crystal; symmetry; case; theory; remark; result
α-Al2O3; R-3c; Hf on Al's site next to interstitial H; DFT-HSE06; some electrons of Hf_Al(-2) may be the host's own; Eb (isolated defects minus complex) for n-type limit, EF = Ec 0.74 eV
ilmenite-type CaO3Sn; -; point defect Li_Ca; DFT-HSE06; -; "(+1/0) defect level above the top of the valence band 0.75 eV; (+1/0) defect level below the bottom of the conduction band 4.05 eV; (0/−1) defect level above the top of the valence band 0.83 eV; (0/−1) defect level below the bottom of the conduction band 3.97 eV"
InSbSe; Pm; -; r2SCAN+rVV10; -; "d_interlayer (bulk) 7.23 angstrom; shortest interatomic distance between layers 3.83 angstrom"
orthorhombic Au3BaIn3; Pmmn; neutral point defect V_Au, in the gold-rich limit, 4e position at fractional coordinates 0.25, 0.03, 0.91; DFT-r2SCAN; -; formation energy before geometry optimization 1.06 eV
(101)-oriented tetragonal CoPd2Pt2 surface; I4/mmm; top layer a half layer of Co, then Pd; DFT-r2SCAN; -; specific surface energy 1.92 J m-2
(101)-oriented tetragonal AgCuHgSe4Si surface; I-4; top layer a half layer of Hg, then Se, from the bulk band edges; DFT-HSE06; -; electron affinity (EA) 4.71 eV
GdNi4P2; P42/mnm; (100) surface, ending in Gd over Ni; DFT-r2SCAN; -; E_vac − EF 3.06 eV
monoclinic Al4O15Sr6Y2; C2; -; r2SCAN with HSE06 band edges; -; n-type doping limit (E_CBM − EF) 0.44 eV